formula & space group & functional & result \\
\hline
orthorhombic Hg$_{2}$SiO$_{4}$ & Fddd & r2SCAN+D4 & rigidity modulus 24 GPa; elastic modulus (E) 65 GPa \\
tetragonal Mn-Zn compound MnZn$_{2}$ & I4$_{1}$/amd & r²SCAN & rigidity modulus 50 GPa; elastic modulus (E) 127 GPa \\
orthorhombic scandium rhodium molybdenum oxide (Sc$_{15}$RhMo$_{8}$O$_{48}$) & Fmm2 & r²SCAN & B$_{0}$ 198 GPa \\
Sc4Ru3Ga & R-3m & r²SCAN & rigidity modulus 51 GPa; elastic modulus (E) 137 GPa \\